Computed values

La2IrSn4 [Amm2], +1% biaxial strain in the (010) plane; GGA-PBE; theoretical band gap: 0.00 eV
ordered MoS1.5Se0.5, nanosheet, biaxial in-plane strain ε = -2.4%; GGA-PBEsol; theoretical band gap: 1.68 eV